r2SCAN+U gives Ba2MnCrO6 [C2/m] a Vzz(Ba) of 8.74 ×10²¹ V/m², a ηQ(Ba) of 0.27, a magnitude of e²qQ/h at the Ba site of 49.9 MHz, a highest ν_NQR(Ba) of 25.3 MHz, a Vzz(Mn) of -3.40 ×10²¹ V/m² and a ηQ(Mn) of 0.09.

r2SCAN+rVV10 predicts that Fr3Hg2Cl2F5 [I4/mmm] has a Vzz(Cl) of 14.8 ×10²¹ V/m², a ηQ(Cl) of 0.00, a magnitude of e²qQ/h at the Cl site of 29.3 MHz and a highest ν_NQR(Cl) of 14.6 MHz.

r2SCAN+rVV10 predicts that PtICl3 [C2/m] has a Vzz(I) of -118 ×10²¹ V/m², a ηQ(I) of 0.09, a magnitude of e²qQ/h at the I site of 1968 MHz and a highest ν_NQR(I) of 589 MHz.

r2SCAN gives Hf5TaRh4 [P4/mmm] a Vzz(Ta) of 29.6 ×10²¹ V/m², a ηQ(Ta) of 0.00, a magnitude of e²qQ/h at the Ta site of 2268 MHz and a highest ν_NQR(Ta) of 486 MHz.

r2SCAN gives CaCuAl3 [Pnma] a Vzz(Ca) of 1.50 ×10²¹ V/m², a ηQ(Ca) of 0.42, a magnitude of e²qQ/h at the Ca site of 1.48 MHz, a highest ν_NQR(Ca) of 0.312 MHz, a Vzz(Cu) of 0.89 ×10²¹ V/m² and a ηQ(Cu) of 0.60.

r2SCAN predicts that Zr3Pt4 [R-3] has a Vzz(Zr) of -3.19 ×10²¹ V/m², a ηQ(Zr) of 0.24, a magnitude of e²qQ/h at the Zr site of 13.6 MHz and a highest ν_NQR(Zr) of 4.03 MHz.

r2SCAN gives Na2CuAlAs2 [Ibam] a Vzz(As) of -2.66 ×10²¹ V/m², a ηQ(As) of 0.34, a magnitude of e²qQ/h at the As site of 20.0 MHz and a highest ν_NQR(As) of 10.2 MHz.

r2SCAN gives SrLa5Mg6 [Immm] a Vzz(Sr) of 0.43 ×10²¹ V/m², a ηQ(Sr) of 0.55, a magnitude of e²qQ/h at the Sr site of 3.20 MHz and a highest ν_NQR(Sr) of 0.519 MHz.

r2SCAN predicts that La2WO6 [C2/c] has a Vzz(W) of 26.3 ×10²¹ V/m² and a ηQ(W) of 0.52.

r2SCAN gives Y4Co3Ni [Pmm2] a Vzz(Ni) of 1.88 ×10²¹ V/m², a ηQ(Ni) of 0.56, a magnitude of e²qQ/h at the Ni site of 7.36 MHz and a highest ν_NQR(Ni) of 3.87 MHz.

r2SCAN gives MnCu3Au2 [Fddd] a Vzz(Mn) of 1.73 ×10²¹ V/m², a ηQ(Mn) of 0.52, a magnitude of e²qQ/h at the Mn site of 13.8 MHz and a highest ν_NQR(Mn) of 3.94 MHz.

r2SCAN predicts that ZrCuZnSn [Pmmm] has a Vzz(Sn) of 20.3 ×10²¹ V/m² and a ηQ(Sn) of 0.18.